DFT results

TiPdGe (P-62m), Sn substituting for Ge (next to 6 Pd and 3 Ti), 1 in 9 by DFT-r2SCAN -> average DOS within approximately ±0.4 eV of the Fermi level 0.590 states/eV per atom